When an O atom (bonded to 3 In and 1 Zn; 3.02 Å from the defect) at an O vacancy (charge +2; the missing O was bonded to 3 In and 1 Zn; nearest metals In at 2.3 Å, In at 2.5 Å, In at 2.6 Å, In at 2.8 Å and Zn at 2.9 Å) in amorphous ternary oxide containing indium and zinc in a mole ratio of 2 to 1 is calculated with LAK on r²SCAN geometries (remark: such values missed their lab check; a learned potential made the glass; includes a lasting rearrangement of the glass), the quadrupole coupling C_Q of ¹⁷O is -1.28 MHz.
We ran LAK on r²SCAN geometries on an O atom (neighbours In at 2.16 Å (which has 5 O), In at 2.17 Å (5 O), In at 2.21 Å (5 O), In at 2.31 Å (6 O); 2.88 Å from the defect) at an O vacancy holding two H (charge 0; as two H on metals; the missing O was bonded to 4 In; nearest metals In at 2.2 Å, In at 2.2 Å, In at 2.3 Å, In at 2.4 Å and Ga at 3.7 Å) in amorphous ternary oxide containing indium and gallium in a mole ratio of 2 to 1 (remark: such values missed their lab check; a learned potential made the glass) and found that its quadrupole coupling C_Q of ¹⁷O is -3.00 MHz and its field-gradient asymmetry η is 0.68.
When an O atom (bonded to 3 Ga at 1.91 to 1.95 Å) in amorphous ternary oxide containing indium and gallium in a mole ratio of 1 to 5 (defect-free, melt-quenched sample 8) is calculated with HSE06 on r²SCAN geometries (remark: such values missed their lab check; a learned potential made the glass), the quadrupole coupling C_Q of ¹⁷O is 6.25 MHz.
We ran LAK on r²SCAN geometries on an O atom (of a hydroxyl; neighbours Ga at 1.87 Å (which has 4 O), Ga at 1.89 Å (5 O); H at 1.016 Å; 1.02 Å from the defect) at interstitial H (charge +1; as a hydroxyl; nearest metals Ga at 2.3 Å, Ga at 2.6 Å, In at 2.7 Å, Ga at 2.8 Å and In at 3.0 Å) in amorphous indium gallium zinc oxide with an atomic ratio of In:Ga:Zn = 1:2:1 (remark: such values missed their lab check; a learned potential made the glass) and found that its quadrupole coupling C_Q of ¹⁷O is 6.17 MHz and its field-gradient asymmetry η is 0.67.